According to scalar-relativistic r²SCAN, a two-atom system of uncharged As and Pd in free space (in the lowest electronic state located) has a highest occupied orbital energy (2.2 Å apart) of -5.07 eV.